DFT results

optB88-vdW run on Mg₂Ti₅ [C2/m, no. 12], +2.25% uniaxial strain along [010] finished: computed band gap E_g = 0.00 eV
r2SCAN+D3(BJ) run on C₉H₅N [P-1, no. 2], -1.5% biaxial strain in the (010) plane finished: strain energy E_s = 0.980 meV/atom, mean in-plane normal stress in the tension-positive convention = -1.023 GPa
GGA-PBEsol run on SnW₄V₄ [Imm2, no. 44], at 2 GPa finished: volume = 14.9 A^3/atom
GGA-PBEsol run on Lu₅Se₄O [I4/mmm, no. 139] finished: formation enthalpy = -1.77 eV atom⁻¹
rVV10 run on TiWS3Se [R3m] finished: single-crystal elastic constant C33 = 52.88 GPa, single-crystal elastic constant C44 = 10.45 GPa, VRH Poisson's ratio = 0.271
GGA-PBEsol run on Tl₂SeCl₄Br₂ [I4/mmm, no. 139], +1.5% biaxial strain in the (001) plane finished: computed band gap E_g = 1.90 eV
r²SCAN run on InB₂NAsP [Pm, no. 6] finished: volume = 13.8 A^3/atom
r²SCAN run on Li₂BeSiTe₄ [I-42m, no. 121] (remark: doubtful) finished: hole effective mass (harmonic mean over directions) = 0.804 m₀